Calculated properties

| crystal | symmetry | theory | remark | energy of mixing ΔE_mix (reference states: Fe4Co and Al4Co, both in space group I4/m) [meV atom⁻¹] |
|---|---|---|---|---|
| Al3FeCo | Cm, #8 | DFT (PBE) | doubtful: the cell and its end members may not have kept one structure | -127.2 |